We ran DFT-r2SCAN on a neutral gold antisite on the hafnium site (Au_Hf) in Au2Ge4HfZr (P4mm) (32-atom host supercell) and found that its mean outward shift of the defect site's first shell of neighbours is 0.028 Å and its largest shift of a host atom is 0.135 Å. When CaPtAl2 (R3m) is calculated with WC, the density of states within about 0.4 eV of the Fermi level is 0.417 states/eV per atom.